Calculated properties

## orthorhombic NiGe (Pnma), (010) surface, 3.4 Å film
DFT-r2SCAN results
work function Φ: 5.0 eV

## (11-20)-oriented BiTi4N2S surface (#187), 4.8 Å film
BEEF-vdW results
work function Φ: 4.0 eV

## (110)-oriented AuPt5 surface (#123), 3.9 Å film
DFT-HSE06 results
work function Φ: 5.8 eV

## (110)-oriented Co3ZrHf2 surface (#123), 6.6 Å film
DFT-r2SCAN results
remark: doubtful
work function Φ: 4.1 eV